crystal	space group	case	theory	remark	work function [eV]
ullmannite (nickel antimonide sulfide)	-	(001) face, 5.9 Å thick film	DFT (PBEsol)	-	4.60
(101̄1) Mo₂WV₂ surface	No. 166	3.6 Å thick film	hybrid DFT (HSE06)	-	3.69
WRh2	I41/amd	(001) surface, 11.5 Å film	rev-vdW-DF2	-	5.14
(112̄0) NbAlC₂ surface	No. 166	9.3 Å thick film	vdW-DF-cx	-	4.50
CuNb₂	-	slab model of the (001) surface, thickness ≈ 9 Å, Zr substituted for the outermost Nb	DFT (PBEsol)	-	3.92
(112̄0) CuYSi surface	No. 194	8.2 Å thick film	r2SCAN+D3(BJ)-ATM	-	3.67
V3Mo8	C2/m	(100) surface, 9.4 Å film	DFT (r2SCAN)	-	4.32
Au2Cu	-	(001) film, about 11 Å thick, with Pd for the outermost Au	DFT (PBEsol)	-	5.17
Co2Te2ClBr	Pmm2	sheet, 1 layer	DFT (LDA)	doubtful	6.22
ScZrIn	P63/mmc	(10-10) surface, 17.3 Å film	rev-vdW-DF2	-	3.79
GeSiCSn	Pmm2	(010) surface, 16.9 Å film	BEEF-vdW	-	4.67
CuSn2	Fm-3m	(111) surface, 14.8 Å film	DFT (LDA)	-	4.36
(001) RhZrMg surface	No. 62	8.2 Å thick film	hybrid DFT (HSE06)	-	3.36
MoW₂NbS₈	No. 6	ultrathin sheet, 2-layer-thick film	HSE06+D3(BJ)	-	6.11
(112̄0) TiNb₃C₂Ge₂ surface	No. 156	4.7 Å thick film	HSE12s	-	3.81
(100) IrV₉ surface	No. 12	12.0 Å thick film	DFT (LDA)	-	3.53
(101̄0) AlInPd₄La₂ surface	No. 164	3.9 Å thick film	WC	-	2.75
(100) Au₂Pd₅Sb surface	No. 139	4.1 Å thick film	hybrid DFT (HSE06)	-	4.85
(101) V₂La₃N₆ surface	No. 139	11.4 Å thick film	DFT (PBEsol)	-	3.18
(101̄0) Al₃ZnTi₂ surface	No. 194	8.9 Å thick film	DFT (PBEsol)	-	4.21
(010) Al₂GaCuIr₂Ti₃ surface	No. 38	18.6 Å thick film	vdW-DF-C09	-	4.17
(001) GaY₂Te surface	No. 63	8.2 Å thick film	r2SCAN+SOC	-	3.25
La3Cu	Imm2	(100) surface, 3.6 Å film	DFT (r2SCAN)	-	2.83
PtNbS₂Se₂	No. 6	ultrathin sheet, 1 ML	TASK	doubtful	5.01
(010) Bi₄In₂Ba₃ surface	No. 12	9.8 Å thick film	DFT (r2SCAN)	-	3.34
(101) U₂O₂Te surface	No. 139	3.7 Å thick film	DFT (PBEsol)	doubtful	2.48
VNi2Al	Fm-3m	(110) surface, 10.1 Å film	hybrid DFT (HSE06)	-	4.57
MoIr5	C2/m	(010) surface, 7.7 Å film	N12	-	4.86
(100) Ni₂SrP₂ surface	No. 139	7.8 Å thick film	HISS	-	3.54
Hf₄Sb₂AsP	-	slab model of the (112̄0) surface, thickness ≈ 8 Å, Bi substituted for the outermost P	hybrid DFT (HSE06)	-	4.13
MgNi2Al	P4/mmm	(110) surface, 6.1 Å film	HSEsol	-	4.40
(010) CaBa₅ surface	No. 38	6.4 Å thick film	DFT (LDA)	-	1.03